DFT results

## trigonal CoNiIr4Si4 [P-3m1, #164], superlattice with a 1 + 1 repeat
LDA (VWN) results
density of states within about 0.4 eV of the Fermi level: 0.368 states/eV per atom

## Si4N4SO [Cm]
MGGAC results
remark: doubtful
hole mass (harmonic mean over directions): 2.097 m_e